CdMgSe2 (space group Pna2_1) (carriers: electrons) was studied in a thermal average over PBEsol's bands (fitted to HSE06's), where its electron conductivity mass m*c from the HSE06 band structure equals 0.187 m0.